## hexagonal Ta3PbS6 in P63/mcm, #193, point defect Nb_Ta (site 1 of 2), sublattice concentration 1/12
GAM results
energy of substitution: -0.2 eV

## Ti2Ni2InSb in I-42d
r2SCAN+rVV10 results
hole conductivity effective mass (directional harmonic mean): 0.892 m_e

## (1 0 0) orthorhombic K2CuVS4 surface in Fddd, #70, thickness t = 4.0 Å
r2SCAN meta-GGA results
mean nearest-neighbour distance: 2.431 angstrom
height difference between the highest and lowest nuclei in the film: 4.811 angstrom
closest atom–atom distance: 2.085 angstrom

## Th2Al2C3 in Pnnm, barium atom occupying a thorium lattice site, 1 out of 8
GGA-PBEsol results
density of states within about 0.4 eV of the Fermi energy: 0.335 states/eV per atom

## Hf3TaRu4 in P4/mmm, Zr substituting for Hf (site 2 of 2), 1 in 12
HSE06 hybrid DFT results
energy of substitution: 0.3 eV

## (1 1 0) cubic Rb2NaCrF6 surface in Fm-3m, #225, thickness t = 11.9 Å
GGA-PBEsol results
specific surface energy: 0.5 J/m²

## ZrVS2Se2 in P2/m
r2SCAN+D3(BJ) results
magnetization M: 0.2 μB per atom

## InAsS3, point defect Ti_As in a sheet, sublattice concentration 1/4
r2SCAN meta-GGA results
energy of substitution: -3.4 eV

## orthorhombic YCoSn in Pnma, #62, point defect Pt_Co, sublattice concentration 1/8
PET-OMat-S (machine-learned potential) results
energy of substitution: -1.6 eV

## (11-20) rhombohedral Rb4PtAs2 surface in R-3m, #166, thickness t = 14.5 Å
AM05 results
remark: doubtful: it includes the strain energy of another functional's geometry
specific surface energy: 0.3 J/m²

## (10-10) rhombohedral Sc4RhAu2Ag surface in R-3m, #166, thickness t = 6.8 Å
HSE06 hybrid DFT results
remark: doubtful: it includes the strain energy of another functional's geometry
specific surface energy: 1.4 J/m²

## NbWS4 in P1, neutral Nb vacancy, 36-atom cell
r2SCAN+D3(BJ) results
avg. 1NN radial relaxation around the defect (+ outward, − inward): 0.025 angstrom
largest host-atom relaxation distance: 0.095 angstrom

## SrZrO3 in Pmc21
GGA-PBEsol results
E_f: -3.4 eV per atom
measured: SrZrO3 (Pnma): formation enthalpy -1767.3 kJ/mol (298 K)

## monoclinic NbMoS3Se in Pm, #6, 2D slab, 1 monolayer
HSE06+D3(BJ) results
remark: doubtful: it includes the strain energy of another functional's geometry
E_f: -0.9 eV per atom

## tetragonal ZnAt2 in I-42d, #122, point defect At_Zn[0], 30-atom supercell
PBEsol+SOC results
remark: doubtful
total spin magnetic moment of the cell: 0.470 μ_B
largest atomic spin magnetic moment: 0.167 μ_B
maximum absolute m_orb over all atomic sites: 0.122 μ_B

## D019 Fe3Ga in P63/mmc, #194, point defect Au_Ga, sublattice concentration 1/6
GGA-PBEsol results
density of states within about 0.4 eV of the Fermi energy: 0.946 states/eV per atom
spin polarization around the Fermi energy: -3.49 %
total spin magnetic moment of the cell: 38.79 μ_B
largest atomic spin magnetic moment: 2.226 μ_B

## rhombohedral dibarium nitride (Ba2N) in R-3m, #166, (11-20) face, thickness t = 9.9 Å
DFT-LDA results
remark: doubtful: it includes the strain energy of another functional's geometry
specific surface energy: 0.4 J/m²

## trigonal barium orthothiophosphate (Ba3P2S8) in P-3m1, #164
HSE06 hybrid DFT results
median energy of optical excitations: 7.794 eV

## tetragonal TaMo2 in I4/mmm, #139, point defect Mn_Mo, sublattice concentration 1/18
GGA-PBEsol results
remark: doubtful
energy of substitution: 0.6 eV

## rhombohedral Nb2Mn3Pt in R-3m, #166, point defect Ni_Pt, sublattice concentration 1/4
GGA-PBEsol results
energy of substitution: 0.4 eV

## VMoMnFeAl in R3m, neutral Mn vacancy, 35-atom cell
SCAN+rVV10 results
density of states within about 0.4 eV of the Fermi energy: 0.627 states/eV per atom

## (1 0 1) tetragonal La5Cu4Zn surface in P4/mmm, #123, thickness t = 10.6 Å
vdW-DF results
density of states within about 0.2 eV of the Fermi energy: 0.985 states/eV per atom

## (0 1 0) orthorhombic Ti3Ir2NiIn2Al surface in Amm2, #38, thickness t = 19.0 Å
HSE12 results
E_vac − EF: 4.3 eV

## TaPt2 in Immm, (110) surface, 11.4 Å film
GGA-PBEsol results
E_vac − EF: 5.0 eV